First-principles data

Calculations on ClF<sub>3</sub> adsorbed on fluorinated bixbyite In<sub>2</sub>O<sub>3</sub>(111) with 3.4 bridging F per nm² (adsorbed without dissociation, 0.56/nm²) with r2SCAN+rVV10 (remark: partly dissociated, with a bond stretched by over 18%; at best metastable, as a reacted form is lower in r2SCAN+rVV10) yield a shortest F_ads–In_surf bond distance of 2.10 Å, a shortest Cl_ads–O_surf bond distance of 1.99 Å and a largest change in Cl-F bond length on adsorption of 0.381 Å. With ωB97M-V/SMD//B3LYP-D4, we obtain for the third intermediate in the aqueous cleavage of the Si-N bond of Si(NH2)F2-N(SiH3)2 (a cluster model of silicon nitride) by F⁻ with NH4⁺ (3 further explicit waters, etchant at 1 mol/L, its parts already together, associative path; at this point: adduct) a bond order (Wiberg) of the Si–N linkage to the departing fragment of 0.58, an IAO atomic charge at the Si centre of 1.88 e, an IAO-derived partial atomic charge on the N being displaced of -1.33 e and a Wiberg bond index of the newly formed Si–O bond of 0.55. Calculations on Cr<sub>Hf</sub> in HZO (HfZrO<sub>4</sub>) (Pc, No. 7) (polar orthorhombic phase, Hf and Zr in alternate (001) planes, charge -1, spin 3/2, about C1 symmetry, nucleus: Cr with 6 O at 1.94 to 2.21 Å, part of the defect and with the most spin) with HSE06 (remark: transition-metal guests' couplings missed their lab check; the orbital term is left out, and may be large) yield a ⁵³Cr isotropic HFCC a<sub>iso</sub> of 31.3 MHz and an axial part (A∥ − A<sub>iso</sub>)/2 of the ⁵³Cr hyperfine tensor of 1.61 MHz. Calculations on an O vacancy with added H near the interface of amorphous HfO2 on amorphous InGaZnO4 (6.3 Å into the amorphous InGaZnO4 from interface 1) with HSE06 (remark: one site in one model; the passivant doesn't stay bonded at the defect; its depth differs with its charge; this method missed its lab check) yield a Fermi contact coupling of 69Ga at the atom carrying the most spin, charge state +2 of 1776.8 MHz. With TASK on r2SCAN geometries, we obtain for MgZnO2 (Pmc21) with Ce on 3.12% of the Mg sites (6.6×10²⁰ cm⁻³) (ordered alloy, periodic array of neutral dopants, at the undoped r2SCAN lattice, no spin-orbit coupling) (remark: not checked against measurements) a Fermi level position above the CBM of 0.656 eV. With r2SCAN with semicore states, we obtain for an O atom (bonded to 3 In and 1 Zn at 2.06 to 2.37 Å) in amorphous In-Ga-Zn-O (In:Ga:Zn = 3:1:1) (quenched structure 6, no defects) (remark: such values missed their lab check; a learned potential made the glass) a ¹⁷O quadrupolar coupling constant C_Q of 2.66 MHz. With HSE06 + one-dimensional multiphonon theory, we obtain for the (Mg<sub>Si</sub>–V<sub>Si</sub>) defect complex in 4H-silicon carbide (P6<sub>3</sub>mc, No. 186) (on two quasi-cubic Si lattice sites, total spin moment 0 μB in the 0 charge state and 1 μB in the -1 charge state, a metastable rather than ground state in the -1 charge state) (remark: the same atoms are lower as another defect; the spin is unsure; may be a broken-symmetry spin state; from an extrapolated curve; other routes probably dominate; such values missed their lab check badly, and real capture can be far faster) a hole capture cross-section σ<sub>p</sub> at room temperature via direct multiphonon emission, defect charge q = -1 before capture of 3e-20 cm², a hole capture cross-section σ<sub>p</sub> at 150 K via direct multiphonon emission, defect charge q = -1 before capture of 2.9e-20 cm², a hole capture cross-section σ<sub>p</sub> at 450 K via direct multiphonon emission, defect charge q = -1 before capture of 6.3e-20 cm², a nonradiative hole capture coefficient at room temperature, direct multiphonon emission, for a centre initially in charge state -1 of 2.8e-13 cm³/s and an activation energy of the hole capture cross section near 300 K for charge state -1 of 0.03 eV. Calculations on an In atom (bonded to 5 O at 2.11 to 2.26 Å) in amorphous In-Ga-Zn-O (In:Ga:Zn = 2:3:1) (quenched structure 6, no defects) with LAK on r2SCAN geometries (remark: such values missed their lab check, which had only other elements; a learned potential made the glass; the sign means little, as η is near 1) yield a C_Q (e²qQ/h) of ¹¹⁵In of 155 MHz.